First-principles data

Au₃Cd₄ in I4/mmm, #139, using the Au₃Ag₄ cell parameters
functional: LDA
electronic density of states near the Fermi level (within about 0.2 eV): 0.250 states/eV per atom

WMoAs2Br2 in P3m1, +2% biaxial strain in the (0001) plane, other dimensions held
functional: r2SCAN+D3(BJ)
nearest-neighbor distance averaged over all atoms: 2.578 Å
shortest Mo–neighbor distance in the first coordination shell: 2.569 Å
longest Mo–X distance (X = first-shell neighbor): 2.596 Å

GaHf₂N in R3̄m, #166
functional: MACE-MPA-0 (machine-learned potential)
remark: without LO-TO splitting
highest phonon wavenumber at q = 0 (without LO–TO splitting): 320 cm-1

In₂N₅Sc₂Y in R3m, #160
functional: WC
remark: doubtful: it includes the strain energy of another functional's geometry
ΔEf: -1.11 eV atom⁻¹

Al₂O₇Sn₂ in C2/c, #15
functional: HSE06
calculated electronic band gap: 3.94 eV

face-centered cubic Li
functional: HSE06
electronic density of states near the Fermi level (within about 0.2 eV): 0.415 states/eV per atom
mean magnitude of the group velocity on the Fermi surface: 9.631 10⁵ m/s
structural energy difference ΔE relative to the bcc phase: -7.10 meV/atom

PtRhV₄ in F4̄3m, #216, biaxially strained by +3.6% in the (001) plane
functional: LDA
electronic density of states near the Fermi level (within about 0.2 eV): 0.964 states/eV per atom

Ta4Nb3W in P4/mmm, -1.6% uniaxial strain along [100]
functional: PBEsol
electronic density of states near the Fermi level (within about 0.2 eV): 1.228 states/eV per atom
elastic strain energy: 2.741 meV/atom
uniaxial stress σ (positive in tension): -2.762 GPa